Calculated properties

* a-InGaZnO$_4$ (cooling rate 270 K/ps), Zn atom (bonded to 3 O; 2.97 Å from the defect) at interstitial H (charge +1; as a hydroxyl; nearest metals Ga at 2.5 Å, In at 2.7 Å, Zn at 3.0 Å, In at 3.2 Å and Ga at 3.6 Å): DFT (r2SCAN) (remark: such values missed their lab check; a learned potential made the glass) quadrupole coupling C_Q of ⁶⁷Zn 47.6 MHz, field-gradient asymmetry η 0.30
* monoclinic ZrO$_2$ (space group P2$_1$/c, no. 14), Rh substituting for Zr, spin-polarized, total moment 1 μB at charge state 0 and 0 μB at charge state -1: DFT (r2SCAN) (remark: the host also self-traps holes; such barriers missed their lab check, and real ones can be far lower) classical capture barrier from the configuration-coordinate curves (hole capture at charge -1) 0.20 eV, Marcus capture barrier (hole capture at charge -1) 0.13 eV